Calculated properties

| Compound | System | Functional | Result |
|---|---|---|---|
| beta-Si$_3$N$_4$ | Ta interstitial (Ta$_{\mathrm{i}}$), spin-3/2 center with charge +2 and roughly S$_6$ symmetry | PBEsol on HSE06 geometries | net spin on all the N atoms 0.59 electrons; net spin on all the Si atoms 0.28 electrons; net spin on all the Ta atoms 2.12 electrons |
| zinc-blende-type AlN alloyed with Y at a cation fraction of 33.3% | fully relaxed, single Al$_{32}$Y$_{16}$N$_{48}$ SQS | r2SCAN+rVV10 | volume per cation site 25.13 Å³ |